First-principles data

r²SCAN run on amorphous InGaZnO4 (cooled at 270 K/ps), O atom (bonded to 3 In and 1 Ga; 2.39 Å from the defect) at an O vacancy (charge +2; the missing O was bonded to 1 In and 2 Ga; nearest metals Ga at 2.1 Å, In at 2.2 Å, Ga at 2.4 Å, Zn at 3.0 Å and Ga at 3.0 Å) (remark: not checked against measurements; a learned potential made the glass; includes a lasting rearrangement of the glass; without the cell's charged background, about 0.2 eV higher per unit of positive charge; with the core hole its sign may differ) finished: initial-state ΔBE(O 1s) vs. the O mean in the defect-free film = 0.57 eV, initial-state ΔBE(O 1s) vs. the same atom without the defect = 0.54 eV
r²SCAN run on amorphous In-Ga-Zn oxide (In:Ga:Zn = 1:3:2), O atom (bonded to 1 In and 2 Ga; 2.89 Å from the defect) at an O vacancy holding one H (charge -1; as H on metal; the missing O was bonded to 3 Ga; nearest metals Ga at 1.4 Å, In at 2.1 Å, Zn at 2.4 Å, Ga at 3.3 Å and Ga at 3.4 Å) (remark: not checked against measurements; a learned potential made the glass; metals trap two of the electrons, and in HSE06 such forms are almost never as stable as charge +1; without the cell's charged background, about 0.2 eV higher per unit of positive charge; with the core hole its sign may differ) finished: initial-state ΔBE(O 1s) vs. the O mean in the defect-free film = -0.05 eV, initial-state ΔBE(O 1s) vs. the same atom without the defect = -0.29 eV
r²SCAN run on non-crystalline In–Ga–Zn oxide with [In]:[Ga]:[Zn] = 1:1:4, O atom (neighbours Ga at 1.90 Å (which has 4 O), Zn at 1.94 Å (4 O), Zn at 1.98 Å (3 O), Zn at 2.05 Å (3 O); 3.17 Å from the defect) at an O vacancy (charge 0; the missing O was bonded to 4 Zn; nearest metals Zn at 1.5 Å, Zn at 1.8 Å, Zn at 1.9 Å, Zn at 3.2 Å and Zn at 3.3 Å) (remark: not checked against measurements; a learned potential made the glass; with the core hole its sign may differ) finished: initial-state ΔBE(O 1s) vs. the O mean in the defect-free film = 0.42 eV, initial-state ΔBE(O 1s) vs. the same atom without the defect = -0.30 eV
r²SCAN run on amorphous In2O3, O atom (bonded to 3 In; 3.49 Å from the defect) at an O vacancy (charge 0; the missing O was bonded to 4 In; nearest metals In at 1.8 Å, In at 2.2 Å, In at 2.9 Å, In at 3.0 Å and In at 3.1 Å) (remark: not checked against measurements; a learned potential made the glass; it may ionize in a larger cell; includes a lasting rearrangement of the glass; with the core hole its sign may differ) finished: initial-state ΔBE(O 1s) vs. the O mean in the defect-free film = -0.08 eV, initial-state ΔBE(O 1s) vs. the same atom without the defect = -0.20 eV
r²SCAN run on non-crystalline In–Ga–Zn oxide with [In]:[Ga]:[Zn] = 4:2:3, O atom (bonded to 1 In, 1 Ga and 2 Zn; 3.26 Å from the defect) at interstitial H (charge +1; as a hydroxyl; nearest metals Ga at 2.4 Å, In at 2.7 Å, Ga at 2.8 Å, In at 2.8 Å and In at 2.8 Å) (remark: not checked against measurements; a learned potential made the glass; without the cell's charged background, about 0.2 eV higher per unit of positive charge; with the core hole its sign may differ) finished: initial-state ΔBE(O 1s) vs. the O mean in the defect-free film = 0.01 eV, initial-state ΔBE(O 1s) vs. the same atom without the defect = 0.14 eV
r²SCAN run on amorphous In-Zn oxide (In:Zn = 1:5), O atom (bonded to 5 Zn; to 4 Zn without the defect; 2.85 Å from the defect) at interstitial H (charge -1; as a hydroxyl; nearest metals Zn at 2.4 Å, Zn at 2.4 Å, Zn at 2.6 Å, Zn at 2.8 Å and Zn at 2.9 Å) (remark: not checked against measurements; a learned potential made the glass; it may ionize in a larger cell; metals trap two of the electrons, and in HSE06 such forms are almost never as stable as charge +1; includes a lasting rearrangement of the glass; without the cell's charged background, about 0.2 eV higher per unit of positive charge; with the core hole its sign may differ) finished: initial-state ΔBE(O 1s) vs. the O mean in the defect-free film = -0.24 eV, initial-state ΔBE(O 1s) vs. the same atom without the defect = -0.44 eV
r²SCAN run on am-Ga2O3, O atom (bonded to 3 Ga; 2.56 Å from the defect) at an O vacancy holding one H (charge +1; as H on metal; the missing O was bonded to 3 Ga; nearest metals Ga at 1.7 Å, Ga at 2.5 Å, Ga at 2.6 Å, Ga at 3.6 Å and Ga at 3.6 Å) (remark: not checked against measurements; a learned potential made the glass; includes a lasting rearrangement of the glass; without the cell's charged background, about 0.2 eV higher per unit of positive charge; with the core hole its sign may differ) finished: initial-state ΔBE(O 1s) vs. the O mean in the defect-free film = -0.11 eV, initial-state ΔBE(O 1s) vs. the same atom without the defect = 0.02 eV
r²SCAN run on non-crystalline In–Ga–Zn oxide with [In]:[Ga]:[Zn] = 10:1:1, O atom (bonded to 3 In and 1 Zn; 3.54 Å from the defect) at interstitial H (charge +1; as a hydroxyl; nearest metals In at 2.6 Å, In at 2.6 Å, Ga at 2.7 Å, In at 3.1 Å and Zn at 3.2 Å) (remark: not checked against measurements; a learned potential made the glass; without the cell's charged background, about 0.2 eV higher per unit of positive charge; with the core hole its sign may differ) finished: initial-state ΔBE(O 1s) vs. the O mean in the defect-free film = 0.10 eV, initial-state ΔBE(O 1s) vs. the same atom without the defect = -0.04 eV
r²SCAN run on non-crystalline In–Ga–Zn oxide with [In]:[Ga]:[Zn] = 2:1:2, O atom (bonded to 1 In, 1 Ga and 1 Zn; 2.82 Å from the defect) at an O vacancy holding one H (charge -1; as H on metal; the missing O was bonded to 3 In; nearest metals In at 2.1 Å, In at 2.1 Å, In at 2.2 Å, Ga at 3.3 Å and In at 3.3 Å) (remark: not checked against measurements; a learned potential made the glass; metals trap two of the electrons, and in HSE06 such forms are almost never as stable as charge +1; without the cell's charged background, about 0.2 eV higher per unit of positive charge; with the core hole its sign may differ) finished: initial-state ΔBE(O 1s) vs. the O mean in the defect-free film = -0.07 eV, initial-state ΔBE(O 1s) vs. the same atom without the defect = -0.48 eV
r²SCAN run on amorphous In-Ga-Zn oxide (In:Ga:Zn = 1:1:2), O atom (bonded to 1 In and 2 Zn; 3.35 Å from the defect) at interstitial H (charge -1; as a hydroxyl; nearest metals Zn at 2.5 Å, In at 2.6 Å, Zn at 2.6 Å, Zn at 2.9 Å and Zn at 3.0 Å) (remark: not checked against measurements; a learned potential made the glass; it may ionize in a larger cell; metals trap two of the electrons, and in HSE06 such forms are almost never as stable as charge +1; includes a lasting rearrangement of the glass; without the cell's charged background, about 0.2 eV higher per unit of positive charge; with the core hole its sign may differ) finished: initial-state ΔBE(O 1s) vs. the O mean in the defect-free film = -0.16 eV, initial-state ΔBE(O 1s) vs. the same atom without the defect = -0.05 eV
r²SCAN run on amorphous In-Ga-Zn oxide (In:Ga:Zn = 2:1:1), O atom (bonded to 2 In and 1 Ga; 2.87 Å from the defect) at interstitial H (charge +1; as a hydroxyl; nearest metals Ga at 2.3 Å, Zn at 2.5 Å, In at 2.7 Å, Ga at 2.7 Å and Zn at 2.8 Å) (remark: not checked against measurements; a learned potential made the glass; without the cell's charged background, about 0.2 eV higher per unit of positive charge; with the core hole its sign may differ) finished: initial-state ΔBE(O 1s) vs. the O mean in the defect-free film = 0.05 eV, initial-state ΔBE(O 1s) vs. the same atom without the defect = 0.04 eV